monoclinic SnTiMoS5Se (No. 8) was studied in r2SCAN+rVV10 (remark: doubtful: the cell and its end members may not have kept one structure), where its SnTi2S5Se–SnMo2S5Se mixing energy (Cm endmembers as reference) equals 67.28 meV atom⁻¹.